Calculated properties

Ru(0001) slab with an ordered (2×2) overlayer of O adatoms in threefold hcp positions (¼ monolayer), Ru atom (bonded to 8 C) of intact adsorbed RuCpEt(CO)2, 0.99 nm⁻² coverage by r2SCAN ΔSCF on r2SCAN+rVV10 geometries (remark: its lab check passed, but had no case like this; at best metastable, as a reacted form is lower; less sure for a transition metal in a compound) -> binding energy Eb of the ruthenium 3d5/2 level with respect to the Fermi energy after calibration to one experimental line 280.69 eV, ΔBE(Ru 3d5/2) vs. the substrate peak 0.70 eV, initial-state component of the Ru 3d5/2 binding energy shift with respect to the substrate line 0.43 eV, final-state contribution to the Ru 3d5/2 core-level shift relative to the substrate peak 0.27 eV
bare, unpassivated (110) RuAl, surface Ru atom (bonded to 6 Al and 4 Ru, and to O and C of the adsorbate; 0.1 Å above the adsorbate-free surface's top heavy atom; one of 2 alike) beside reacted Mo(CO)6 (split into C5MoO5 (on Al and Ru) and CO (on Al and Ru)), 1.00 nm⁻² coverage by PBEsol ΔSCF on r2SCAN+rVV10 geometries (remark: its lab check passed, but had no case like this; its calibration, in a metal, may not carry over; other products may be lower) -> binding energy Eb of the ruthenium 3d5/2 level with respect to the Fermi energy after calibration to one experimental line 278.91 eV